Calculated properties

## zinc-blende GaP (F-43m), neutral Ga interstitial, supercell size: 32 atoms, chemical potential limit: Ga-rich
PET-OMat-S (machine-learned potential) results
defect formation energy: 3.30 eV